First-principles data

With HSE06 with r²SCAN's spin-orbit shift, we obtain for the 2D heterostructure WSe2/MoTeS a calculated band gap of MoTeS of 1.49 eV and a calculated band gap of WSe2 of 1.72 eV. Calculations on the 2D heterostructure PtSTe/HfNBr with HSE06 with r²SCAN's spin-orbit shift yield a calculated band gap of HfNBr of 2.97 eV and a calculated band gap of PtSTe of 1.23 eV. With HSE06 with r²SCAN's spin-orbit shift, we obtain for the 2D heterostructure WSe2/BiBrTe a calculated band gap of BiBrTe of 1.41 eV and a calculated band gap of WSe2 of 1.72 eV. Calculations on the 2D heterostructure LaOBr/HfSe3 with HSE06 with r²SCAN's spin-orbit shift yield a calculated band gap of HfSe3 of 1.05 eV and a calculated band gap of LaOBr of 5.54 eV. Calculations on the 2D heterostructure BiOCl/PtO2 with HSE06 with r²SCAN's spin-orbit shift yield a calculated band gap of PtO2 of 3.43 eV and a calculated band gap of BiOCl of 3.51 eV. With HSE06 with r²SCAN's spin-orbit shift, we obtain for the 2D heterostructure Bi2Te2Se/PbI2 a calculated band gap of PbI2 of 2.54 eV. Calculations on the 2D heterostructure CaI2/HfS2 with HSE06 with r²SCAN's spin-orbit shift yield a calculated band gap of HfS2 of 2.01 eV and a calculated band gap of CaI2 of 4.65 eV. With HSE06 with r²SCAN's spin-orbit shift, we obtain for the 2D heterostructure CaFI/MoSe2 a calculated band gap of MoSe2 of 1.79 eV and a calculated band gap of CaFI of 5.25 eV. With HSE06 with r²SCAN's spin-orbit shift, we obtain for the 2D heterostructure BiBrTe/CdPSe3 a calculated band gap of CdPSe3 of 2.37 eV and a calculated band gap of BiBrTe of 1.41 eV. With HSE06 with r²SCAN's spin-orbit shift, we obtain for WSe2 on BiClTe a calculated band gap of BiClTe of 1.54 eV and a calculated band gap of WSe2 of 1.72 eV. With HSE06 with r²SCAN's spin-orbit shift, we obtain for the 2D heterostructure PbBi2Te4/In2Se3-up a calculated band gap of In2Se3-up of 1.50 eV. Calculations on the 2D heterostructure WSTe/ZrSe2 with HSE06 with r²SCAN's spin-orbit shift (remark: unreliable, as it has next to no gap) yield a calculated band gap of ZrSe2 of 1.08 eV and a calculated band gap of WSTe of 1.65 eV. With HSE06 with r²SCAN's spin-orbit shift, we obtain for the 2D heterostructure ZrNBr/In2Se3-tet a calculated band gap of In2Se3-tet of 1.50 eV and a calculated band gap of ZrNBr of 2.58 eV. With HSE06 with r²SCAN's spin-orbit shift, we obtain for the 2D heterostructure MgI2/HfSSe a calculated band gap of HfSSe of 1.41 eV and a calculated band gap of MgI2 of 4.25 eV. With HSE06 with r²SCAN's spin-orbit shift, we obtain for MoS2 on ZrS2 a calculated band gap of ZrS2 of 1.98 eV and a calculated band gap of MoS2 of 2.07 eV. With HSE06 with r²SCAN's spin-orbit shift, we obtain for the 2D heterostructure GaTe/ZrNI a calculated band gap of ZrNI of 1.17 eV and a calculated band gap of GaTe of 2.11 eV.